First-principles data

| formula | space group | system | theory | remark | result |
|---|---|---|---|---|---|
| Co5Cu3 | Fmm2 | neutral Co-on-Cu antisite (site 2 of 2), 32-atom cell, Co-rich | PBEsol | - | formation energy 0.09 eV |
| Bi2InTi5 | C2/c | - | r²SCAN | - | density of states within about 0.4 eV of the Fermi level 0.911 states/eV per atom |
| D0c AlPt3 | - | Si_Al defect, substituted fraction x = 1/8 | LDA | doubtful: it includes the strain energy of another functional's geometry | substitution energy 0.82 eV |
| In3PAs2 | P21 | neutral As vacancy (site 1 of 2), 24-atom cell, from the pure elements | LDA | doubtful: it includes the strain energy of another functional's geometry | formation energy 2.60 eV |
| AlAs5BGa3 | Cm | (010) face, 3.9 Å thick film | PBEsol | - | ionization energy 5.34 eV |
| CaLaSe2 | I41/amd | neutral Se vacancy, 32-atom cell, from the pure elements | r²SCAN | - | formation energy 5.11 eV |
| AuPtW | P4/nmm | - | optB88-vdW | doubtful: it includes the strain energy of another functional's geometry | formation energy -0.12 eV/atom |
| Al5Cu2Ni2Ru | - | thin film exposing the (110) face, around 8 Å in thickness, indices relative to the ordered structure's axes | HSE06 | - | work function 4.79 eV |
| tetragonal CoO6OsSr2 | - | (100) face, 11.0 Å thick film | HSE06 | doubtful | largest spin moment on one atom 2.967 μB |
| Lu4Te3S4 | C2/m | - | PBEsol | - | median energy of the optical transitions 3.988 eV |
| BaCu2HfSe4 | I222 | (001) face, 12.7 Å thick film | HISS | - | calculated smallest direct gap 3.076 eV |
| Ca2O5W | C2 | - | HSE06 | - | volume 15.1 Å³/atom |